formula; case; theory; remark; ω_harm of the guest (highest mode, fixed host) [cm^-1]; guest harm. vib. freq. (2nd highest, glass fixed) [cm^-1]
GeSe2 glass; one Kr atom, at one cell's bottleneck, centred 2.55 Å from the nearest atom of the undisturbed glass, closest contact Kr to Se 3.06 Å, at the transition state; r²SCAN+rVV10; a learned potential made the glass; 130; 80